Simulation summary

| Crystal | Symmetry | Functional | Result |
|---|---|---|---|
| GaCr₃Ta₂ | R-3m | DFT (r2SCAN) | density of states at the Fermi level with spin-orbit coupling 0.60 per eV per atom |
| Cu₅Mg₁₃Y₅ | Cmcm | DFT (r2SCAN) | bulk modulus B0 53 GPa |